Simulation summary

Task: estimate the r2SCAN+rVV10 result for AgLaSb₂ (P4/nmm, tetragonal).
Answer: average second-order on-site IFC of La atoms 103 N/m, average second-order on-site IFC of Ag atoms 54 N/m and average second-order on-site IFC of Sb atoms 89 N/m

Q: What does r2SCAN meta-GGA give for α-MoSi₂?
A: The average second-order on-site IFC of Mo atoms is 335 N/m and the average second-order on-site IFC of Si atoms is 180 N/m.

Task: estimate the r2SCAN meta-GGA result for AlPO4 (I-4).
Answer: average second-order on-site IFC of Al atoms 477 N/m, average second-order on-site IFC of P atoms 1102 N/m and average second-order on-site IFC of O atoms 415 N/m

Task: estimate the r2SCAN+U result for CoZnLa₂O₆ (R3̄, rhombohedral).
Answer: average second-order on-site IFC of La atoms 165 N/m, average second-order on-site IFC of Zn atoms 173 N/m, average second-order on-site IFC of Co atoms 496 N/m and average second-order on-site IFC of O atoms 161 N/m

Q: What does r2SCAN meta-GGA give for clinohedrite (CaZnSiO₄·H₂O)?
A: The average second-order on-site IFC of Ca atoms is 142 N/m, the average second-order on-site IFC of Zn atoms is 188 N/m, the average second-order on-site IFC of H atoms is 234 N/m, the average second-order on-site IFC of Si atoms is 730 N/m and the average second-order on-site IFC of O atoms is 331 N/m.

Task: estimate the r2SCAN+U result for Ba2Ni(BO3)2 (C2/m).
Answer: average second-order on-site IFC of Ba atoms 126 N/m, average second-order on-site IFC of Ni atoms 152 N/m, average second-order on-site IFC of B atoms 582 N/m and average second-order on-site IFC of O atoms 280 N/m

Task: estimate the r2SCAN+rVV10 result for InCuSiSe₄ (I4̄, tetragonal).
Answer: average second-order on-site IFC of Cu atoms 65 N/m, average second-order on-site IFC of In atoms 139 N/m, average second-order on-site IFC of Si atoms 237 N/m and average second-order on-site IFC of Se atoms 140 N/m

Q: What does r2SCAN meta-GGA give for AlNbO4 (I41md)?
A: The average second-order on-site IFC of Al atoms is 258 N/m, the average second-order on-site IFC of Nb atoms is 467 N/m and the average second-order on-site IFC of O atoms is 244 N/m.

Q: What does r2SCAN+U give for Mg(VO)2(PO4)2 (P21/c)?
A: The average second-order on-site IFC of Mg atoms is 170 N/m, the average second-order on-site IFC of V atoms is 503 N/m, the average second-order on-site IFC of P atoms is 987 N/m and the average second-order on-site IFC of O atoms is 341 N/m.

Q: What does r2SCAN meta-GGA give for Mg3Ta2O8 (C2/c)?
A: The average second-order on-site IFC of Mg atoms is 193 N/m, the average second-order on-site IFC of Ta atoms is 563 N/m and the average second-order on-site IFC of O atoms is 246 N/m.

Task: estimate the r2SCAN meta-GGA result for Cs3GdSb2O6 (P-3m1).
Answer: average second-order on-site IFC of Cs atoms 47 N/m, average second-order on-site IFC of Gd atoms 178 N/m, average second-order on-site IFC of Sb atoms 397 N/m and average second-order on-site IFC of O atoms 157 N/m

Task: estimate the r2SCAN meta-GGA result for diopside-type MgCaGe₂O₆.
Answer: average second-order on-site IFC of Ca atoms 176 N/m, average second-order on-site IFC of Mg atoms 141 N/m, average second-order on-site IFC of Ge atoms 570 N/m and average second-order on-site IFC of O atoms 257 N/m

Q: What does r2SCAN meta-GGA give for Ba₂CuB₂O₆ (C2/m, monoclinic)?
A: The average second-order on-site IFC of Ba atoms is 106 N/m, the average second-order on-site IFC of Cu atoms is 230 N/m, the average second-order on-site IFC of B atoms is 592 N/m and the average second-order on-site IFC of O atoms is 288 N/m.

Task: estimate the r2SCAN+rVV10 result for C6H12MnN8O2 (C2/c).
Answer: average second-order on-site IFC of Mn atoms 141 N/m, average second-order on-site IFC of C atoms 805 N/m, average second-order on-site IFC of O atoms 529 N/m, average second-order on-site IFC of N atoms 671 N/m and average second-order on-site IFC of H atoms 229 N/m

Task: estimate the r2SCAN meta-GGA result for marcasite LiO₂.
Answer: average second-order on-site IFC of Li atoms 55 N/m and average second-order on-site IFC of O atoms 279 N/m

Q: What does r2SCAN+rVV10 give for SnTe (Pnma)?
A: The average second-order on-site IFC of Sn atoms is 59 N/m and the average second-order on-site IFC of Te atoms is 73 N/m.